Simulation summary

## β-silicon nitride, Ti-H pair (Ti_Si–Hᵢ), charge -2, spin 1/2, about Cs symmetry, nucleus: Si with 4 N at 1.67 to 1.82 Å and 1 H at 1.75 Å, 2.84 Å from the atom with the most spin, mean of 2 alike
r²SCAN on HSE06 geometries results
atomic spin population (Voronoi partitioning): 0.005 electrons

## m-hafnium oxide, N-N pair (Nᵢ–Nᵢ), charge +1, spin 1/2, about C1 symmetry, nucleus: Hf with 7 O at 2.05 to 2.36 Å and 1 N at 2.31 Å, 3.35 Å from the atom with the most spin
PBEsol on HSE06 geometries results
remark: this charge is never the stable one
atomic spin population (Voronoi partitioning): 0.015 electrons

## diamond cubic silicon, Al-Cr pair (Al_Si–Crᵢ), charge 0, spin 5/2, about C3v symmetry, nucleus: Si with 4 Si at 2.36 Å, 4.53 Å from the atom with the most spin, mean of 3 alike
DD-PBE0 on HSE06 geometries results
atomic spin population (Voronoi partitioning): 0.010 electrons

## quartz (silica) (space group No. 154), N-N pair (N_O–N_O), charge -1, spin 1/2, about C1 symmetry, nucleus: Si with 1 N at 1.63 Å and 3 O at 1.64 to 1.65 Å, 3.56 Å from the atom with the most spin
DD-PBE0 on HSE06 geometries results
remark: HSE06, which gave the structure, may spread the hole too far
atomic spin population (Voronoi partitioning): 0.004 electrons